Calculated properties

formula & space group & case & method & remark & core-level B 1s binding-energy shift (relative to the perfect crystal) [eV] & initial-state part of the B 1s shift (relative to the perfect crystal) [eV] & final-state (screening) part of the B 1s shift (relative to the perfect crystal) [eV] \\
\hline
h-boron nitride & P63/mmc & vacancy–Si complex (V_N–Si_B), at the measured lattice, charge +2, atom: B with 2 N at 1.39 to 1.40 Å, 1.5 Å from the defect & r2SCAN ΔSCF & such values missed their lab check, which had only other elements & 2.50 & 3.39 & -0.89 \\